{"formula": "Al5Ir6Li", "sg": "#65", "case": "+1% uniaxial strain along [001]", "xc": "r²SCAN", "remark": "doubtful", "E_strain [meV/atom]": 1.319}
{"formula": "Cu2Ni3", "sg": "#166", "xc": "AM05", "density of states within about 0.2 eV of the Fermi energy [states/eV per atom]": 1.160, "near-EF spin polarization [%]": -65.26, "largest local spin magnetic moment μ_spin [Bohr magnetons]": 0.606}
{"formula": "BNaSe2", "sg": "#122", "xc": "vdW-DF-C09", "volume [A^3/atom]": 19.8}
{"formula": "InPd5Zr4", "sg": "#123", "case": "+2% uniaxial strain along [110]", "xc": "AM05", "density of states within about 0.2 eV of the Fermi energy [states/eV per atom]": 0.967}